Crystal & Symmetry & Method & Elastic shear modulus [GPa] & Tensile modulus [GPa] \\
\hline
Al2 Ge2 O7 & P2/m & DFT (r2SCAN) & 120 & 302 \\
titanium ruthenium carbide (Ti$_{3}$RuC) & P4/mmm & DFT (r2SCAN) & 110 & 280 \\